Simulation summary

Compound; Symmetry; Case; Functional; Result
TiNbAl2; P4/mmm; -; r2SCAN+rVV10; density of states within about 0.2 eV of the Fermi level 0.587 states/eV per atom
hexagonal PdAu4Ag; P-6m2; -; WC; density of states within about 0.2 eV of the Fermi level 0.338 states/eV per atom
TaNbN2; C2/m; -; LDA; density of states within about 0.2 eV of the Fermi level 0.361 states/eV per atom
orthorhombic AlGaNSb; Pmm2; -; r²SCAN; "density of states within about 0.2 eV of the Fermi level 0.291 states/eV per atom; mean Fermi velocity 8.105 10⁵ m/s"
Si5CGe4; R3m; +2% uniaxial strain along [0001]; MS2; density of states within about 0.2 eV of the Fermi level 0.040 states/eV per atom
trigonal PbAlIn2Sr2; P3m1; ε = +3.6% along [1-100], all other strain components zero; GGA-PBE; "density of states within about 0.2 eV of the Fermi level 0.571 states/eV per atom; energy relative to the unstrained cell 5.844 meV/atom; uniaxial stress, positive in tension 1.827 GPa"
TaSi3C4; Pm; -; RPBE; density of states within about 0.2 eV of the Fermi level 0.214 states/eV per atom
MoReS2Se2; P-6m2; +1.2% biaxial strain in the (0001) plane; PBE+D3(BJ); "density of states within about 0.2 eV of the Fermi level 0.444 states/eV per atom; energy relative to the unstrained cell 2.680 meV/atom; mean in-plane stress, positive in tension 1.950 GPa"